First-principles data

formula; case; theory; remark; thermodynamic threshold (T = 0 K) [eV]
dissociative electron attachment to gas-phase SFBr yielding SF⁻ + Br; -; PBE0-D3(BJ)//ωB97X-D3(BJ); not checked against measurements; 0.22
gas-phase dissociative electron attachment e⁻ + HNMe2 → NMe2⁻ + H; parent molecule: dimethylamine; CCSD(T)//ωB97X-D3(BJ); not checked against measurements; 3.45
dissociative electron attachment to gas-phase TeOF4 yielding TeF4⁻ + O; -; B2GP-PLYP-D3(BJ)//ωB97X-D3(BJ); not checked against measurements; -0.41
the gas-phase dissociative electron attachment e⁻ + MeN=CH2 → CH3NCH + H⁻; parent molecule: N-methylmethanimine; B2GP-PLYP-D3(BJ)//ωB97X-D3(BJ); not checked against measurements; 3.50
the gas-phase ion-pair formation e⁻ + RhI(CO)2 → Rh(CO)2⁺ + I⁻ + e⁻; -; CCSD(T)//ωB97X-D3(BJ); "not checked against measurements; a ground state's spin is unsure"; 7.54
dissociative ionization of gaseous ZrCl(OH) to ZrCl⁺ + OH + 2e⁻ by electron impact; -; r²SCAN-D4//ωB97X-D3(BJ); "not checked against measurements; a ground state's spin is unsure"; 12.18
gas-phase dissociative electron attachment e⁻ + HfCl4(OMe2) → HfCl3(OMe2) + Cl⁻; -; PBE0-D3(BJ)//ωB97X-D3(BJ); not checked against measurements; 1.54
formation of the ReO2F⁺/F⁻ ion pair in electron collisions with free ReO2F2 molecules; -; r²SCAN-D4//ωB97X-D3(BJ); not checked against measurements; 11.17
the gas-phase ion-pair formation e⁻ + MnMe → Mn⁺ + CH3⁻ + e⁻; -; B2GP-PLYP-D3(BJ)//ωB97X-D3(BJ); "not checked against measurements; a ground state's spin is unsure"; 8.63
dissociative ionization of gaseous AlH2(CF3) into AlH(CF3) + H⁺ + 2 e⁻ by electron impact; -; PBE0-D3(BJ)//ωB97X-D3(BJ); not checked against measurements; 17.00
gas-phase dissociative electron attachment e⁻ + SnCl2(NCMe) → SnCl(NCMe) + Cl⁻; NCMe: acetonitrile; CCSD(T)//ωB97X-D3(BJ); not checked against measurements; 0.53
gas-phase ion-pair formation e⁻ + FeCpH(CO) → FeCpH⁻ + CO⁺ + e⁻; -; ωB97M-V//ωB97X-D3(BJ); not checked against measurements; 14.09